DFT results

CuV2Te4 (space group Fd-3m) / r²SCAN+rVV10 / copper site moment: -0.08 Bohr magnetons / vanadium site moment: 1.96 Bohr magnetons / tellurium site moment: -0.11 Bohr magnetons
TiVRuSn (space group F-43m) / DFT-r2SCAN / titanium site moment: 0.13 Bohr magnetons / vanadium site moment: 2.37 Bohr magnetons / ruthenium site moment: 0.10 Bohr magnetons
Ti-V-Mn compound TiVMn2 (space group Fm-3m) / DFT-r2SCAN / titanium site moment: -0.75 Bohr magnetons / vanadium site moment: -1.65 Bohr magnetons / manganese site moment: 1.95 Bohr magnetons
Rb3CeNp3S8 (space group R-3m) / r²SCAN+rVV10 / cerium site moment: 0.78 Bohr magnetons / neptunium site moment: 3.48 Bohr magnetons
Mg3TcN4 (magnesium technetium nitride) (space group Pmn21) / DFT-r2SCAN / technetium site moment: 0.47 Bohr magnetons
Co-Al compound Co3Al (space group Pmmn) / DFT-r2SCAN / aluminum site moment: -0.08 Bohr magnetons
CsPdScCl6 (cesium palladium scandium chloride) (space group P312) / r²SCAN+rVV10 / palladium site moment: 1.25 Bohr magnetons / chlorine site moment: 0.10 Bohr magnetons
Na3SrEu2Sb2As (space group Amm2) / r²SCAN+rVV10 / europium site moment: 6.91 Bohr magnetons / antimony site moment: -0.06 Bohr magnetons / arsenic site moment: -0.04 Bohr magnetons
Hf-V-Mn compound Hf2VMn3 (space group R-3m) / DFT-r2SCAN / hafnium site moment: -0.60 Bohr magnetons / vanadium site moment: -1.82 Bohr magnetons / manganese site moment: 2.70 Bohr magnetons
Li3Ce3PuSe8 (space group R-3m) / r²SCAN+rVV10 / cerium site moment: 0.85 Bohr magnetons / plutonium site moment: 4.50 Bohr magnetons
Ni-Pt-Al compound Ni3Pt4Al (space group I4/mmm) / DFT-r2SCAN / platinum site moment: 0.24 Bohr magnetons
Ag2MnTe3 (silver manganese telluride) (space group C2/c) / r²SCAN+rVV10 / manganese site moment: 3.95 Bohr magnetons
NaTl2MnBr6 (sodium thallium manganese bromide) (space group P-1) / r²SCAN+U+rVV10 / manganese site moment: 3.99 Bohr magnetons
Ba3EuI8 (barium europium iodide) (space group I4/mmm) / r²SCAN+rVV10 / europium site moment: 6.97 Bohr magnetons
Ru-Pt compound RuPt8 (space group I4/mmm) / DFT-r2SCAN / ruthenium site moment: 2.15 Bohr magnetons
glaserite-type V2YbK3O8 / DFT-r2SCAN / ytterbium site moment: 0.94 Bohr magnetons
Ba-Mg-In compound Ba2Mg3In2 (space group C2/m) / DFT-r2SCAN / barium site moment: 0.03 Bohr magnetons
Fe-Ni-Rh-In compound FeNiRh4In2 (space group P4/mmm) / DFT-r2SCAN / iron site moment: 3.49 Bohr magnetons / nickel site moment: 1.05 Bohr magnetons / rhodium site moment: 0.54 Bohr magnetons
Rb2PaI6O18 (space group R-3) / DFT-r2SCAN / protactinium site moment: 0.80 Bohr magnetons
V-Fe-Ir compound V3FeIr6 (space group P21/m) / DFT-r2SCAN / iron site moment: 2.96 Bohr magnetons
PuSrH2Cl8 (space group C2/m) / r²SCAN+rVV10 / plutonium site moment: 3.84 Bohr magnetons
MnScCr2Se6 (manganese scandium chromium selenide) (space group R3) / DFT-r2SCAN / manganese site moment: 3.94 Bohr magnetons / scandium site moment: 0.09 Bohr magnetons
Na3CeNp2Te6 (space group C2/m) / r²SCAN+rVV10 / cerium site moment: 1.04 Bohr magnetons / neptunium site moment: 3.85 Bohr magnetons
Cs2FeSe2 (space group Ibam) / r²SCAN+rVV10 / iron site moment: 3.37 Bohr magnetons / selenium site moment: 0.11 Bohr magnetons